DFT results

We ran HSE (33% exact exchange) defect energies in mass action on GaSb, doped with 10^19.05 cm⁻³ Zn, grown at 450 °C with anion share 0.4 and found that its log10 of the p-type carrier density in 1/cm³ is 19.05 and its dopant supersaturation is -0.435 eV. When a (331)-oriented half-Heusler TiNiSb surface (spin-paired calculation) is calculated with r2SCAN+rVV10, the surface energy per unit area is 1.5 J m⁻². When NbFeP in Pnma, orthorhombic is calculated with r²SCAN, the theoretical density is 7.91 g cm⁻³, the energy relative to competing phases is -49 meV atom⁻¹, the cohesive energy is 5.61 eV atom⁻¹ and the N(E_F) is 0.26 per eV per atom. We ran our DFT code (PBEsol) on Ge: germanium with 1 F and 1 Ge added, in charge state +1, structure c085a9 and found that its energy relative to the initial configuration is 0.37 eV. We ran r2SCAN+rVV10 on a (001)-oriented Sr2ScIrSb2 surface in P-4m2, tetragonal and found that its vacuum work function is 2.3 eV. We ran GGA-PBE on Pb in Fm-3m, cubic and found that its theoretical density is 10.74 g cm⁻³, its energy relative to competing phases is -2 meV atom⁻¹, its cohesive energy is 2.95 eV atom⁻¹ and its N(E_F) is 0.54 per eV per atom. Measurements on Pb (Fm-3m) find a density of 11340 kg/m³ (sheet) and a cohesive energy of 2.04 eV per atom (sublimation energy). When a (100)-oriented LiYPtPb surface in F-43m, cubic is calculated with r²SCAN (remark: may be polar), the surface energy per unit area is 1.1 J m⁻². When Cs2PbBr6 in P2_1/c, monoclinic is calculated with r2SCAN+rVV10, the calculated band gap E_g is 1.8 eV. When CaPb2O5 in C2/c, monoclinic is calculated with HSE, the calculated band gap E_g is 1.7 eV. When Li2Ac3Rh7 in R-3m, rhombohedral is calculated with r²SCAN, the average volume per atom is 19 Å³/atom. We ran GGA-PBEsol on Ga3InAs3Sb at −2% strain and found that its energy above the parent binary compounds is 53.1 meV atom⁻¹. We ran r2SCAN+D4 on NbO2Br in P2_1/m, monoclinic and found that its average volume per atom is 18 Å³/atom. We ran VASP (PBE) on Si incorporated in Ge(001) at ε = +1% under Te exposure with Δμ(Te) = −0.2 eV and found that its surface energy γ is 0.473 J m⁻², its distance to the nearest phase boundary is 0.37 eV and its energy change on segregation is -0.0772 eV. We ran the study of doping limits (r2SCAN, against HSE06's band edges) on CsCuThTe3 in Cmcm, orthorhombic and found that its E_pin(p-type) − E_VBM is -0.54 eV and its depth of the n-type pinning level below the bottom of the conduction band is 0.31 eV. We ran HSE on Ti–V_O–Sc complex (threefold O site) in HfO2 at Δμ(O) = −2.6 eV (remark: Fermi level 2 eV below the conduction edge) and found that its formation energy (E_form) is 2.00 eV. When Na3B7O12 in I-43d, cubic is calculated with r²SCAN, the magnetic moment is 0.0 μ_B/atom.